{"compound": "short-circuited HfN(001)/Hf0.5Zr0.5O2(001)/HfN(001) heterostructure with Hf0.5Zr0.5O2 in the polar orthorhombic phase (Pca2_1)", "system": "ordered alloy, 8 cation layers thick, HfN (NaCl structure) strained to the film's in-plane lattice, single-domain state, abrupt interfaces, polarization zero at cubic fluorite", "method": "r²SCAN+rVV10", "remark": "not checked against measurements; the film became distorted at an interface", "out-of-plane zero-field polarization of the structure at the film center, relative to cubic fluorite [μC/cm²]": 45.2, "electric flux density at the center of the film [μC/cm²]": 42.7, "through-thickness strain in the middle of the film relative to bulk strained to the same in-plane lattice [%]": 0.3, "mean bulk cation–anion polar displacement along the out-of-plane direction [Å]": 0.29}
{"compound": "MFM capacitor at V = 0 (film: Pca21 ZrO2 (001), both electrodes: W (110))", "system": "8 cation planes thick, bcc W strained to fit the film, abrupt single-domain model, polarization counted from cubic fluorite, with 1/2 F added for each outermost cation at its top interface, polarized away from the top interface", "method": "r²SCAN+rVV10", "remark": "not checked against measurements", "out-of-plane zero-field polarization of the structure at the film center, relative to cubic fluorite [μC/cm²]": 60.3, "electric flux density at the center of the film [μC/cm²]": 61.9, "through-thickness strain in the middle of the film relative to bulk strained to the same in-plane lattice [%]": -0.3, "mean bulk cation–anion polar displacement along the out-of-plane direction [Å]": 0.29}
{"compound": "MFM capacitor at V = 0 (film: Pca21 Hf0.5Zr0.5O2 (001), both electrodes: Mo (110))", "system": "8 cation planes thick, ordered alloy, bcc Mo strained to fit the film, abrupt single-domain model, polarization counted from cubic fluorite, with Mg in place of all the outermost cations and 1 O removed for each outermost cation at its top interface, polarized toward the top interface", "method": "r²SCAN+rVV10", "remark": "not checked against measurements; the film became distorted at an interface", "out-of-plane zero-field polarization of the structure at the film center, relative to cubic fluorite [μC/cm²]": 60.3, "electric flux density at the center of the film [μC/cm²]": 62.0, "through-thickness strain in the middle of the film relative to bulk strained to the same in-plane lattice [%]": -0.1, "mean bulk cation–anion polar displacement along the out-of-plane direction [Å]": 0.29}
{"compound": "wurtzite Al0.67Sc0.33N(0001) film sandwiched between two Mo(110) electrodes under short-circuit boundary conditions", "system": "8 cation planes thick, ordered alloy with zigzag chains of the rarer cation, bcc Mo strained to fit the film, abrupt single-domain model, with W in place of the metal of the electrode's first plane at its top interface, polarized toward the top interface", "method": "r²SCAN+rVV10", "remark": "not checked against measurements", "polarization along the film normal for the mid-film geometry at zero electric field, with respect to the layered hexagonal structure [μC/cm²]": 109.3, "electric flux density at the center of the film [μC/cm²]": 110.5, "through-thickness strain in the middle of the film relative to bulk strained to the same in-plane lattice [%]": 0.4, "mean bulk cation–anion polar displacement along the out-of-plane direction [Å]": 0.50}